Computed values

rhombohedral GeTe was studied in PBE, where its elastic constant C33 equals 34.8 GPa, its elastic constant C44 equals 25.2 GPa and its elastic constant C66 equals 34.8 GPa.
α-Sn in Fd-3m was studied in MS2, where its elastic constant C33 equals 63.3 GPa, its elastic constant C44 equals 30.7 GPa and its elastic constant C66 equals 30.7 GPa. Experimentally, it has a C44 of 36.2 GPa (gray tin, 300 K).
NaCl-type LiH was studied in LAK, where its elastic constant C33 equals 77.0 GPa, its elastic constant C44 equals 52.8 GPa and its elastic constant C66 equals 52.8 GPa. In experiments on it, the C44 is 46.2 GPa (NaCl type, single crystal, 298 K, 7Li isotope, ultrasonic).
Within rev-vdW-DF2, bcc Li is found to have an elastic constant C33 of 14.7 GPa.
Within LAK, rock-salt LiBr in Fm-3m is found to have an elastic constant C33 of 43.4 GPa, an elastic constant C44 of 21.6 GPa and an elastic constant C66 of 21.6 GPa. In the lab, it shows a C44 of 19.02 GPa (B1, single crystal, 298 K, adiabatic).
Rb in Im-3m was studied in r²SCAN, where its elastic constant C33 equals 3.1 GPa, its elastic constant C44 equals 1.8 GPa and its elastic constant C66 equals 1.8 GPa. In experiments on it, the C44 is 1.71 GPa (cubic, single crystal, 170 K).